Simulation summary

According to MS-B86bl, Zr4TaNbSi4 (P4/m) has a mean density of states in a window of roughly ±0.4 eV centred on E_F of 0.465 states/eV per atom.